Computed values

Compound, Symmetry, Method, Result
AcLa2Tl, "P4/mmm, tetragonal", linear response in PBEsol, λ 1.63
HgNbO3, "P-1, triclinic", "r2SCAN, of the electrons alone", birefringence Δn 0.431; optical refractive index 2.382
ZrGeO4, I41md, DFT-r2SCAN, magnetic moment per atom 0.00 Bohr magnetons per atom
BiKO2, "C2/c, monoclinic", DFT-r2SCAN, magnetic moment per atom 0.00 Bohr magnetons per atom
LuMn3BeSi, P-6m2, DFT-r2SCAN, calculated density 6.99 g/cm3; crystal binding energy relative to isolated atoms 4.03 eV/atom; total DOS at the Fermi energy 0.438 per eV per atom
LiPt2S3, "P6_3mc, hexagonal", r2SCAN+rVV10, formation energy -0.66 eV/atom
BCMoRe, "P3m1, trigonal", DFT-r2SCAN, calculated density 12.05 g/cm3; crystal binding energy relative to isolated atoms 6.89 eV/atom; total DOS at the Fermi energy 0.234 per eV per atom
BiMgO3, "R3, rhombohedral", "the learned potential PET-MAD, at its own relaxed structure and not DFT's", average atomic volume at the MLIP-relaxed geometry 12.59 Å³ per atom; formation energy ΔEf predicted by a machine-learned interatomic potential (MLIP) for its own relaxed structure -1.830 eV/atom; ML-predicted energy above hull at the ML-relaxed geometry 23 meV/atom
Cl6PtSr, "R-3m, rhombohedral", r2SCAN+D3, formation energy -1.47 eV/atom
HPd, "R3m, rhombohedral", DFT-r2SCAN, r2SCAN electron-phonon resistivity at 300 K in the lowest-resistivity direction 28.88 uOhm cm; maximum-to-minimum directional resistivity ratio from the r²SCAN functional 1.03; ρph(77 K) from Ziman's formula with r2SCAN 2.32 uOhm cm; temperature coefficient of the phonon-limited resistivity at 300 K in r2SCAN 0.444 % per K; Drude momentum relaxation time at T = 300 K calculated with r²SCAN 3.6 fs; plasma energy ħω_p (r2SCAN) 6.78 eV
Be4NaP3, "P-3m1, trigonal", r2SCAN+rVV10, static dielectric constant κ 14.4
NaLi2NbSe4, C2, QSGW, theoretical band-gap energy 2.58 eV
Zr5Ti9S28, C2/m, DFT-HSE06, theoretical lowest direct bandgap 1.00 eV
half-Heusler CdCuSb, -, "r2SCAN+rVV10, from the optical spectrum", ħω_p (Drude) 5.01 eV
ordered Mg0.625Hg0.375, "P6_3/mcm, hexagonal", "r2SCAN, from the optical spectrum", ħω_p (Drude) 5.35 eV
BrK3O3Sn2, "P-3m1, trigonal", "an optimally tuned hybrid (PBE-based, with a spin-orbit correction)", theoretical difference between the minimum direct gap and the fundamental gap with the optimally tuned hybrid functional 0.00 eV
AsHfI, "Pmmn, orthorhombic", HSE06+D3, formation energy -0.94 eV/atom
LiRhH2, R-3m, DFT-r2SCAN, calculated density 5.74 g/cm3; formation energy ΔEcp relative to the most competing phases 81 meV/atom; crystal binding energy relative to isolated atoms 3.24 eV/atom; total DOS at the Fermi energy 0.25 per eV per atom
Ga4Na8Ni3, "P4/nmm, tetragonal", r2SCAN+rVV10, calculated density 2.74 g/cm3; crystal binding energy relative to isolated atoms 2.52 eV/atom; total DOS at the Fermi energy 0.434 per eV per atom
double perovskite Ba2MgWO6, Fm-3m, DFT-HSE06, theoretical lowest direct bandgap 4.47 eV; calculated density 7.24 g/cm3; formation energy ΔEcp relative to the most competing phases -44 meV/atom
Pd3Th, "Pm-3m, cubic", "phonons alone in PBEsol, at 300 K", electron mean free path at 300 K 108.0 nm
cuprostibite (Cu2Sb), -, DFT-PBEsol, ρ(300 K) for 8 nm × 8 nm wire 21.1 uOhm cm
AlLiSe4Sn, "I-4, tetragonal", DFT-r2SCAN, magnetic moment per atom 0.00 Bohr magnetons per atom
In2Te3Tl2, "R-3m, rhombohedral", r2SCAN+rVV10, average volume per atom 35.8 Å³ per atom
Ga3Yb, "I4/mmm, tetragonal", DFT-r2SCAN, magnetic moment per atom 0.00 Bohr magnetons per atom
B3BeW2, "Pmm2, orthorhombic", DFT-PBEsol, calculated density 12.71 g/cm3; total DOS at the Fermi energy 0.32 per eV per atom
CuKTe2, "I4/mmm, tetragonal", r2SCAN+rVV10, average volume per atom 28.7 Å³ per atom
Ca2INaO6, "R-3, rhombohedral", DFT-r2SCAN, magnetic moment per atom 0.00 Bohr magnetons per atom
KW2O6, Fm-3m, "r2SCAN, from the optical spectrum", ħω_p (Drude) 4.56 eV
STi, "P-6m2, hexagonal", r2SCAN+rVV10, ηQ(Ti) 0.00; magnitude of the ⁴⁹Ti quadrupolar coupling eQV_zz/h 2.65 MHz
TiMoH4, R-3m, DFT-r2SCAN, formation energy -0.25 eV/atom
SrPo, Fm-3m, "HSE06, on the structure from r2SCAN+rVV10", ion-clamped dielectric constant from the HSE06 hybrid functional 6.14